| compound | space group | functional | result |
|---|---|---|---|
| LaZnGa₃ | I4mm, no. 107 | r²SCAN | volume 19.9 Å³/atom |
| Pd₈Sn₂B | Immm, no. 71 | r²SCAN | reflectance (450 nm) 52 %; reflectance (550 nm) 56 %; reflectance (633 nm) 58 %; reflectance (650 nm) 59 % |
| TlNpSe₂Cl | P2₁/m, no. 11 | r²SCAN+rVV10 | net magnetic moment 0.00 μB/atom |
| Sr₂ZrVO₆ | Pnma, no. 62 | r²SCAN+U | mean Bader charge (Sr) 1.63 e; mean Bader charge (Zr) 2.60 e; mean Bader charge (V) 2.25 e; mean Bader charge (O) -1.35 e |
| C₈H₅F₃N₂O | P1̄, no. 2 | r²SCAN+rVV10 | mean Bader charge (C) 0.62 e; mean Bader charge (H) 0.18 e; mean Bader charge (O) -1.23 e; mean Bader charge (N) -1.31 e; mean Bader charge (F) -0.67 e |
| NdCrAsO | P4/nmm | r²SCAN | colour CIELAB (L*) 57; colour CIELAB (a*) 4; colour CIELAB (b*) -5; colour CIELAB (C*) 7 |
| CaY2InO | P4/mmm | r²SCAN | states at the Fermi level per eV per atom of its element (Ca 3d) 0.31; states at the Fermi level per eV per atom of its element (Y 4d) 0.79; states at the Fermi level per eV per atom of its element (In 5s) 0.001; states at the Fermi level per eV per atom of its element (In 5p) 0.016; states at the Fermi level per eV per atom of its element (O 2p) 0.022 |
| K₂CeCu₂Se₄ | C2/m, no. 12 | r²SCAN+rVV10 | distance to the next valence band 0.31 eV |
| K₄As₂O₅ | Cm, no. 8 | r²SCAN shifted to the HSE06 gap | refractive index at 589 nm (at 26° from a) 1.69; refractive index at 589 nm (along b) 1.75; refractive index at 589 nm (at 35° from c) 1.77 |
| Mg₅CuAg₄ | P4/mmm, no. 123 | r²SCAN | interband ε2 (0.5 eV) 18; interband ε2 (0.75 eV) 22; interband ε2 (1 eV) 8.5; interband ε2 (1.25 eV) 8.2; interband ε2 (1.5 eV) 10; interband ε2 (2 eV) 20 |
| Mg₄RhCu | I422, no. 97 | r²SCAN | interband ε2 (0.5 eV) 110; interband ε2 (0.75 eV) 95; interband ε2 (1 eV) 61; interband ε2 (1.25 eV) 30; interband ε2 (1.5 eV) 18; interband ε2 (2 eV) 15 |
| Ba₂Ca₃Bi₄ | P2₁/c, no. 14 | HSE06 | calculated band gap 0.56 eV |
| CaLaPd₆ | P6̄m2, no. 187 | r²SCAN | electrons per atom (filled shells, La 5d) 2.2; band centre from the Fermi level (filled shells, La 5d) -2.74 eV; electrons per atom (filled shells, La 4f) 0.3; band centre from the Fermi level (filled shells, La 4f) -2.13 eV; electrons per atom (filled shells, Pd 4d) 9.4; band centre from the Fermi level (filled shells, Pd 4d) -2.35 eV |
| Mo5Cr | Cmmm | r²SCAN | states at the Fermi level per eV per atom of its element (Mo 4d) 0.42; states at the Fermi level per eV per atom of its element (Cr 3d) 0.52 |
| TiVRu₂ | Fm3̄m, no. 225 | r²SCAN | interband ε2 (3 eV) 31; interband ε2 (5 eV) 14 |
| Ba₂MnZrS₅ | Cmc2₁, no. 36 | r²SCAN+rVV10 | hole mass (along c) 3.6 m_e; hole mass (along b) 8.2 m_e; hole mass (along a) 14 m_e |
| RbNiIO6 | P312 | r²SCAN | quadrupole coupling size (Ni) 6.41 MHz; highest NQR line (Ni) 3.21 MHz; field gradient Vzz (I) 3.69 ×10²¹ V/m²; field gradient's asymmetry (I) 0.00; quadrupole coupling size (I) 61.3 MHz; highest NQR line (I) 18.4 MHz |
| La₂GeRuO₈ | C2, no. 5 | r²SCAN | mean electron effective mass 3.60 m_e |
| TiAg₄Zn₅ | P4/mmm, no. 123 | r²SCAN | interband ε2 (0.5 eV) 93; interband ε2 (0.75 eV) 48; interband ε2 (1 eV) 37; interband ε2 (1.25 eV) 22; interband ε2 (1.5 eV) 16; interband ε2 (2 eV) 17 |
| K₃MnH₅ | I4/mcm, no. 140 | r²SCAN | mean Bader basin volume (K) 22.5 Å³; mean Bader basin volume (Mn) 18.3 Å³; mean Bader basin volume (H) 15.8 Å³ |
| Mn₂Pt₃Cu₃ | Pmmm, no. 47 | r²SCAN | states at the Fermi level 0.26 per eV per atom |
| Ba₃Ag₃In₈ | Immm, no. 71 | r²SCAN | electrons per atom (filled shells, In 5p) 2.4; band centre from the Fermi level (filled shells, In 5p) -2.45 eV |
| YSc2N3 | Immm | r²SCAN shifted to the HSE06 gap | calculated onset above band gap 0.63 eV; onset of direct absorption at 10 per μm 1.87 eV; direct absorption at 589 nm 16 per μm; efficiency of an ideal solar cell 0.5 μm thick by direct absorption 15.3 % |
| KNa6Au4 | P-6m2 | r²SCAN | mean Bader charge (K) 0.73 e; mean Bader charge (Na) 0.76 e; mean Bader charge (Au) -1.33 e |